Simulation summary

We ran r2SCAN meta-GGA on cubic CdMn₇O₁₂ (110) and found that its surface energy per unit area is 1.16 J/m².
We ran r2SCAN meta-GGA on a (041)-oriented surface of orthorhombic Cu₂Au₅Al intermetallic (Pbam) and found that its surface energy per unit area is 1.01 J/m².
When niobium gallium carbide MAX phase (20-21) (P6₃/mmc) is calculated with GGA-PBEsol, the surface energy per unit area is 2.35 J/m².
When a (010)-oriented surface of alumotantite (aluminium tantalate) is calculated with r2SCAN meta-GGA, the surface energy per unit area is 1.41 J/m².
We ran r²SCAN+U+rVV10 on a (01-12)-oriented surface of rhombohedral chromium vanadium oxide (CrVO₃) (R3c) and found that its surface energy per unit area is 1.76 J/m².
When the (101) surface of Ho2InSe (Cmcm) is calculated with r2SCAN meta-GGA, the surface energy per unit area is 0.75 J/m².
We ran r²SCAN+rVV10 on rhombohedral Pb₃Bi₂Te₂S₄ (0001) (R-3m) and found that its surface energy per unit area is 0.15 J/m².
We ran r²SCAN+rVV10 on a (104)-oriented surface of tetragonal lanthanum iridium germanide (LaIr₂Ge₂) (P4/nmm) and found that its surface energy per unit area is 1.72 J/m².